Calculated properties

Within r²SCAN, a neutral Rh antisite on the Pd site (site 1 of 3) in Ca-Rh-Pd compound Ca4RhPd3 in P4/mmm (calculated in a cell of 32 atoms) is found to have an average outward breathing displacement of the defect's nearest neighbours of -0.031 Å and a displacement d_max of the most displaced host atom of 0.031 Å.
Within r²SCAN, a neutral Se vacancy (site 2 of 2) in CsAg3Se2 in C2/m (36-atom cell) is found to have an average outward breathing displacement of the defect's nearest neighbours of -0.314 Å and a displacement d_max of the most displaced host atom of 0.899 Å.
Within r²SCAN, a neutral Ga antisite on the As site (site 1 of 6) in GaIn6PAs6 in R3m (calculated in a cell of 42 atoms) is found to have an average outward breathing displacement of the defect's nearest neighbours of -0.006 Å and a displacement d_max of the most displaced host atom of 0.068 Å.
Within r²SCAN, a neutral Y vacancy (next to 2 Ga, 6 In and 6 Y) in Y6In5Ga in C2/m (36-atom cell) is found to have an average outward breathing displacement of the defect's nearest neighbours of -0.070 Å and a displacement d_max of the most displaced host atom of 0.253 Å.
A neutral vacancy on the N sublattice (next to 6 In) in scandium indium gallium nitride (Sc2In2GaN5) in R-3m (calculated in a cell of 30 atoms) was studied in r²SCAN, where its average outward breathing displacement of the defect's nearest neighbours equals -0.012 Å and its displacement d_max of the most displaced host atom equals 0.020 Å.
Within r²SCAN, a neutral Zn antisite on the La site in Ba-La-Zn compound BaLa2Zn3 in P4/mmm (calculated in a cell of 24 atoms) is found to have an average outward breathing displacement of the defect's nearest neighbours of -0.293 Å and a displacement d_max of the most displaced host atom of 0.755 Å.
A neutral vacancy on the Mn sublattice (next to 2 Al, 6 Mn and 6 V) in V-Mn-Al compound V5Mn6Al in Immm (calculated in a cell of 24 atoms) was studied in r²SCAN (remark: doubtful), where its average outward breathing displacement of the defect's nearest neighbours equals -0.008 Å and its displacement d_max of the most displaced host atom equals 0.121 Å.
Within r²SCAN, a neutral vacancy on the Al sublattice (next to 10 Al and 1 Mn) in Mn-Co-Al compound MnCoAl12 in Amm2 (calculated in a cell of 42 atoms) is found to have an average outward breathing displacement of the defect's nearest neighbours of -0.095 Å and a displacement d_max of the most displaced host atom of 0.329 Å.
Within r²SCAN, a neutral As vacancy (site 5 of 6) in Al7As6Sb in R3m (42-atom cell) is found to have an average outward breathing displacement of the defect's nearest neighbours of -0.255 Å and a displacement d_max of the most displaced host atom of 0.525 Å.
A neutral vacancy on the Cu sublattice (site 2 of 2) in copper cadmium indium selenide (Cu2CdIn2Se5) in P1 (calculated in a cell of 30 atoms) was studied in r²SCAN, where its average outward breathing displacement of the defect's nearest neighbours equals -0.045 Å and its displacement d_max of the most displaced host atom equals 0.082 Å.
A neutral As vacancy in La2AsSe in Pmmn (32-atom cell) was studied in r²SCAN, where its average outward breathing displacement of the defect's nearest neighbours equals 0.069 Å and its displacement d_max of the most displaced host atom equals 0.072 Å.
A neutral Ni antisite on the Co site (next to 8 Co and 4 Fe) in Fe-Co-Ni compound Fe2Co5Ni in I4/mmm (calculated in a cell of 32 atoms) was studied in r²SCAN, where its average outward breathing displacement of the defect's nearest neighbours equals -0.003 Å and its displacement d_max of the most displaced host atom equals 0.012 Å.
A neutral vacancy on the vanadium sublattice in V-Pd-Cu compound V2PdCu in P4/mmm (calculated in a cell of 32 atoms) was studied in r²SCAN, where its average outward breathing displacement of the defect's nearest neighbours equals -0.020 Å and its displacement d_max of the most displaced host atom equals 0.080 Å.
Within r²SCAN, a neutral vacancy on the Zn sublattice (next to 3 Se and 1 Te) in ZnHgSeTe in P3m1 (calculated in a cell of 32 atoms) is found to have an average outward breathing displacement of the defect's nearest neighbours of -0.037 Å and a displacement d_max of the most displaced host atom of 0.190 Å.
A neutral vacancy on the S sublattice (site 2 of 3) in Hf4S3Se4Te in Pm (calculated in a cell of 24 atoms) was studied in r²SCAN+D3(BJ), where its average outward breathing displacement of the defect's nearest neighbours equals 0.084 Å and its displacement d_max of the most displaced host atom equals 0.113 Å.
A neutral Ti antisite on the Si site in titanium platinum silicide (TiPtSi) in P63mc (calculated in a cell of 36 atoms) was studied in r²SCAN, where its average outward breathing displacement of the defect's nearest neighbours equals 0.043 Å and its displacement d_max of the most displaced host atom equals 0.084 Å.
A neutral vacancy on the Sb sublattice (8-fold site) in calcium manganese antimonide (CaMnSb2) in P4/nmm (calculated in a cell of 32 atoms) was studied in r²SCAN (remark: not the ground state), where its average outward breathing displacement of the defect's nearest neighbours equals -0.038 Å and its displacement d_max of the most displaced host atom equals 0.090 Å.
Within PBEsol, a neutral Te-on-Pb antisite (next to 5 Se and 1 Te) in Pb5CdSe3Te3 in P1 (24-atom cell) is found to have an average outward breathing displacement of the defect's nearest neighbours of -0.041 Å and a displacement d_max of the most displaced host atom of 0.508 Å.
Within r²SCAN, a neutral Sc antisite on the Ga site in scandium gallium aluminum nitride (ScGaAlN3) in P63mc (calculated in a cell of 36 atoms) is found to have an average outward breathing displacement of the defect's nearest neighbours of 0.113 Å and a displacement d_max of the most displaced host atom of 0.143 Å.
A neutral vacancy on the Ag sublattice (site 4 of 5) in Ag-In-Sn compound Ag12InSn3 in P4/mmm (calculated in a cell of 32 atoms) was studied in r²SCAN, where its average outward breathing displacement of the defect's nearest neighbours equals -0.031 Å and its displacement d_max of the most displaced host atom equals 0.092 Å.
Within r²SCAN, a neutral vacancy on the Ti sublattice (next to 12 Ti) in Ti-Zn compound Ti4Zn in I4/mmm (calculated in a cell of 25 atoms) is found to have an average outward breathing displacement of the defect's nearest neighbours of 0.027 Å and a displacement d_max of the most displaced host atom of 0.086 Å.
Within r²SCAN, a neutral vacancy on the Cl sublattice (4-fold site) in thallium cobalt chloride (Tl3CoCl5) in I4/mcm (calculated in a cell of 36 atoms) is found to have an average outward breathing displacement of the defect's nearest neighbours of 0.180 Å and a displacement d_max of the most displaced host atom of 0.348 Å.
A neutral Te antisite on the Se site (3-fold site) in Ge3SSeTe in P1 (calculated in a cell of 36 atoms) was studied in r²SCAN, where its average outward breathing displacement of the defect's nearest neighbours equals 0.102 Å and its displacement d_max of the most displaced host atom equals 0.118 Å.
Within PBEsol, a neutral vacancy on the Al sublattice in Y-Fe-Al compound Y2Fe3Al in P63/mmc (calculated in a cell of 36 atoms) is found to have an average outward breathing displacement of the defect's nearest neighbours of 0.052 Å and a displacement d_max of the most displaced host atom of 0.053 Å.
A neutral Mg antisite on the Ge site (4-fold site) in strontium magnesium indium germanide (Sr2Mg4InGe3) in P-4m2 (calculated in a cell of 30 atoms) was studied in r²SCAN, where its average outward breathing displacement of the defect's nearest neighbours equals 0.157 Å and its displacement d_max of the most displaced host atom equals 0.180 Å.
A neutral Ge antisite on the Ag site (site 1 of 2) in GaAg2GeTe4 in I-4 (calculated in a cell of 32 atoms) was studied in r²SCAN, where its average outward breathing displacement of the defect's nearest neighbours equals 0.061 Å and its displacement d_max of the most displaced host atom equals 0.182 Å.
Within r²SCAN, a neutral Ca antisite on the Pt site (13-fold site) in barium calcium platinum boride (Ba2CaPt7B2) in C2/m (calculated in a cell of 36 atoms) (remark: doubtful: a label or description may not fit the structure that was computed) is found to have an average outward breathing displacement of the defect's nearest neighbours of 0.169 Å.
A neutral vacancy on the Br sublattice (site 1 of 2) in Ag4Br3I in I-42m (calculated in a cell of 32 atoms) was studied in r²SCAN, where its average outward breathing displacement of the defect's nearest neighbours equals -0.932 Å and its displacement d_max of the most displaced host atom equals 0.934 Å.
A neutral Zr vacancy in Zr2TiGe2 in P4/mbm (30-atom cell) was studied in r²SCAN, where its average outward breathing displacement of the defect's nearest neighbours equals -0.058 Å and its displacement d_max of the most displaced host atom equals 0.135 Å.
Within r²SCAN, a neutral Pd antisite on the Ca site in calcium platinum palladium silicide (Ca2Pt3PdSi4) in C222 (calculated in a cell of 30 atoms) is found to have an average outward breathing displacement of the defect's nearest neighbours of -0.019 Å and a displacement d_max of the most displaced host atom of 0.151 Å.
A neutral Mn antisite on the Ag site in Mn-Pd-Ag compound Mn2Pd9Ag in P4/mmm (calculated in a cell of 48 atoms) was studied in r²SCAN, where its average outward breathing displacement of the defect's nearest neighbours equals -0.029 Å and its displacement d_max of the most displaced host atom equals 0.037 Å.
A neutral vacancy on the Ga sublattice (12-fold site) in Sc-Zn-Ga compound ScZnGa5 in P4/mmm (calculated in a cell of 28 atoms) was studied in r²SCAN, where its average outward breathing displacement of the defect's nearest neighbours equals -0.120 Å and its displacement d_max of the most displaced host atom equals 0.245 Å.